Calculated properties

compound	system	functional	remark	O 1s XPS binding energy shift (initial-state approximation) referenced to the mean of all O sites in the defect-free film [eV]	defect-induced initial-state shift in the O 1s binding energy of the same atom [eV]
amorphous In-Ga-Zn oxide (In:Ga:Zn = 2:1:3)	O atom (bonded to 1 In, 1 Ga and 1 Zn; 2.93 Å from the defect) at an O vacancy holding one H (charge +1; as H on metal; the missing O was bonded to 2 In, 1 Ga and 1 Zn; nearest metals In at 2.1 Å, In at 2.3 Å, Ga at 2.3 Å, Zn at 3.0 Å and Zn at 3.4 Å)	DFT-r2SCAN	not checked against measurements; a learned potential made the glass; without the cell's charged background, about 0.2 eV higher per unit of positive charge; with the core hole its sign may differ	0.19	0.04
amorphous InGaZnO4	O atom (bonded to 4 Zn; 3.42 Å from the defect) at an O vacancy (charge +2; the missing O was bonded to 2 Ga and 1 Zn; nearest metals Ga at 2.1 Å, Zn at 2.2 Å, Ga at 2.6 Å, Zn at 3.0 Å and In at 3.2 Å)	DFT-r2SCAN	not checked against measurements; a learned potential made the glass; without the cell's charged background, about 0.2 eV higher per unit of positive charge; with the core hole its sign may differ	-0.13	0.07
amorphous In-Ga-Zn oxide (In:Ga:Zn = 1:4:1)	O atom (bonded to 1 In, 2 Ga and 1 Zn; 2.69 Å from the defect) at interstitial H (charge -1; as H on metal; nearest metals Zn at 1.6 Å, Ga at 1.8 Å, Ga at 2.7 Å, Ga at 3.4 Å and Ga at 3.4 Å)	DFT-r2SCAN	not checked against measurements; a learned potential made the glass; usually not the lowest form at this charge; without the cell's charged background, about 0.2 eV higher per unit of positive charge; with the core hole its sign may differ	0.33	-0.20
a-In–Ga–Zn–O with cation ratio In:Ga:Zn = 1:3:6	O atom (bonded to 1 Ga and 2 Zn; 3.16 Å from the defect) at an O vacancy (charge 0; the missing O was bonded to 1 Ga and 3 Zn; nearest metals Zn at 2.1 Å, Zn at 2.1 Å, Zn at 2.5 Å, Ga at 2.6 Å and Ga at 3.1 Å)	DFT-r2SCAN	not checked against measurements; a learned potential made the glass; with the core hole its sign may differ	0.17	-0.17
a-In–Ga–Zn–O with cation ratio In:Ga:Zn = 1:1:4	O atom (bonded to 2 In, 1 Ga and 1 Zn; 2.88 Å from the defect) at interstitial H (charge -1; as H on metal; nearest metals Zn at 1.7 Å, In at 1.9 Å, Zn at 2.5 Å, In at 2.9 Å and Zn at 3.2 Å)	DFT-r2SCAN	not checked against measurements; a learned potential made the glass; usually not the lowest form at this charge; without the cell's charged background, about 0.2 eV higher per unit of positive charge; with the core hole its sign may differ	-0.30	0.08
a-In–Ga–Zn–O with cation ratio In:Ga:Zn = 2:1:1	O atom (bonded to 2 In and 1 Ga; 3.24 Å from the defect) at interstitial H (charge -1; as H on metal; nearest metals Ga at 1.6 Å, Zn at 2.4 Å, In at 2.7 Å, In at 3.3 Å and In at 3.3 Å)	DFT-r2SCAN	not checked against measurements; a learned potential made the glass; usually not the lowest form at this charge; without the cell's charged background, about 0.2 eV higher per unit of positive charge; with the core hole its sign may differ	-0.27	-0.33
a-In–Ga–Zn–O with cation ratio In:Ga:Zn = 4:1:1	O atom (bonded to 2 In and 1 Ga; 2.60 Å from the defect) at an O vacancy (charge +2; the missing O was bonded to 2 In, 1 Ga and 1 Zn; nearest metals Ga at 2.3 Å, In at 2.3 Å, In at 2.5 Å, Zn at 2.7 Å and In at 3.6 Å)	DFT-r2SCAN	not checked against measurements; a learned potential made the glass; includes a lasting rearrangement of the glass; without the cell's charged background, about 0.2 eV higher per unit of positive charge; with the core hole its sign may differ	-0.32	0.10
a-In–Ga–Zn–O with cation ratio In:Ga:Zn = 4:2:3	O atom (bonded to 2 In and 1 Zn; 2.67 Å from the defect) at an O vacancy (charge +2; the missing O was bonded to 4 In; nearest metals In at 2.3 Å, In at 2.3 Å, In at 2.6 Å, In at 2.6 Å and In at 3.3 Å)	DFT-r2SCAN	not checked against measurements; a learned potential made the glass; without the cell's charged background, about 0.2 eV higher per unit of positive charge; with the core hole its sign may differ	-0.10	0.54